Q: What does r2SCAN+rVV10 give for MgHfBr6 [No. 148]?
A: The shear modulus is 20 GPa and the Young's modulus is 49 GPa.

Q: What does r2SCAN+rVV10, against HSE06's band edges give for Ga-site Co (Co_Ga) in gallium(III) telluride [No. 9]?
A: The defect's acceptor level, above the valence-band top is 0.03 eV and the defect's deepest level, from the nearer band edge is 0.10 eV.

Task: estimate the vdW-DF3-opt2 result for hafnium pentatelluride [No. 63].
Answer: density 6.84 g/cm³, energy above competing phases -1 meV/atom and states at Fermi level 0.08 per eV per atom
Experimentally, HfTe5 (Cmcm) has a density of 6.858 g/cm³ (X-ray lattice constants).

Task: estimate the r2SCAN meta-GGA result for Hf35Ag [No. 187] (no spin).
Answer: density 13.21 g/cm³, cohesive energy 6.25 eV/atom and states at Fermi level 0.685 per eV per atom

Task: estimate the r2SCAN meta-GGA result for Ac3Pt8In [R3m].
Answer: density 15.86 g/cm³, energy above competing phases 46 meV/atom, cohesive energy 5.84 eV/atom and states at Fermi level 0.44 per eV per atom

Q: What does r2SCAN meta-GGA give for the (110) surface of monoclinic BaBiO3 [C2/m]?
A: The surface energy is 0.65 J/m².

Task: estimate the r2SCAN meta-GGA result for HfOsSi(101) [No. 46].
Answer: surface energy 2.28 J/m²

Task: estimate the r2SCAN meta-GGA result for Zr2Co2Pb [Cmmm].
Answer: bulk modulus 109 GPa

Task: estimate the r2SCANh result for Zn2GeSiP4 [No. 82].
Answer: net moment 0.00 μB per atom

Q: What does HSE06+D3 give for AgZnGaSe3 [No. 8]?
A: The calculated band gap is 1.20 eV.

Task: estimate the r2SCAN+U, scaled to measurement result for MgGaAlSe4 [No. 82].
Answer: energy of Mn²⁺'s emission from r2SCAN+U 2.22 eV

Q: What does r2SCAN meta-GGA give for the (112) surface of SrCu4Au8 [I4/mmm]?
A: The surface energy is 1.07 J/m².

Task: estimate the DD-RSH-CAM with spin-orbit coupling result for AgHg2AlS4 [I-42m].
Answer: calculated band gap 1.96 eV

Task: estimate the r2SCAN meta-GGA result for Ce4Pd3Sb8 [No. 115].
Answer: volume 26.1 Å³ per atom

Q: What does HSE06 hybrid DFT give for Hf2AgN [No. 194]?
A: The net moment is 0.00 μB per atom.

Task: estimate the r2SCAN meta-GGA result for TiCuGe [No. 62].
Answer: bulk modulus 148 GPa

Task: estimate the HSE06, as a correction to r2SCAN+rVV10 result for indium antimonate(010) [No. 65].
Answer: ionisation energy by HSE06 8.84 eV and electron affinity by HSE06 at the most stable face 6.06 eV

Q: What does r2SCAN+rVV10 give for NiCd2In [P63/mmc]?
A: The density is 8.99 g/cm³, the energy above competing phases is 54 meV/atom, the cohesive energy is 2.61 eV/atom and the states at Fermi level is 0.28 per eV per atom.

Q: What does HSE06 hybrid DFT give for phoenicochroite (basic lead chromate)?
A: The calculated least direct gap is 3.01 eV.

Task: estimate the r2SCAN+D4 result for SbTe2(01-11) [No. 164].
Answer: surface energy 0.25 J/m²

Task: estimate the r2SCAN meta-GGA result for W15Mo16Bi [F-43m].
Answer: energy of formation 0.09 eV per atom

Task: estimate the r2SCAN meta-GGA result for La4AgTe3 [No. 13].
Answer: bulk modulus 54 GPa

Q: What does r2SCAN meta-GGA give for Tl3Sb2Cl9 [No. 62]?
A: The electronic permittivity by r2SCAN is 4.31.

Task: estimate the r2SCAN+rVV10 result for the (0001) surface of Bi2GaSe4 [R-3m].
Answer: surface energy 0.17 J/m²

Task: estimate the r2SCAN+rVV10 result for YCuTe2 [P2/m].
Answer: net moment 0.00 μB per atom

Q: What does HSE06+D3 give for ScSbS3 [No. 11]?
A: The volume is 22.0 Å³ per atom.

Q: What does r2SCANh give for Ca32Ti7RuN32 [No. 1]?
A: The net moment is 0.00 μB per atom.

Q: What does r2SCAN meta-GGA give for PbCeN [No. 129]?
A: The volume is 22.6 Å³ per atom.

Q: What does r2SCAN meta-GGA give for Li4Cu3Mn3Sb2O16 [Cm]?
A: The density is 5.17 g/cm³, the energy above competing phases is 49 meV/atom and the cohesive energy is 4.49 eV/atom.

Q: What does B3LYP give for Mg26ZnSe27 [No. 225]?
A: The density is 4.13 g/cm³ and the energy above competing phases is 139 meV/atom.

Q: What does HSE06 hybrid DFT give for HgMnCl4 [No. 10]?
A: The calculated band gap is 3.08 eV.

Q: What does r2SCAN meta-GGA give for NpGe3(100) [No. 221] (slab: large)?
A: The adsorption energy of S by r2SCAN is -1.81 eV.